DFT results

Compound & System & Method & Remark & Initial-state ΔBE(Ga 1s) vs. the Ga mean in the defect-free film [eV] & Defect-induced initial-state shift in the Ga 1s binding energy of the same atom [eV] \\
\hline
amorphous oxide with a metal composition of In:Ga:Zn = 1:3:2 & Ga atom (bonded to 5 O; 3.10 Å from the defect) at an O vacancy holding two H (charge 0; as two H on metals; the missing O was bonded to 2 Ga and 2 Zn; nearest metals Zn at 1.9 Å, Ga at 2.0 Å, Ga at 2.1 Å, Zn at 2.4 Å and Zn at 3.4 Å) & r2SCAN meta-GGA & not checked against measurements; a learned potential made the glass; with the core hole its sign may differ & 0.10 & 0.09 \\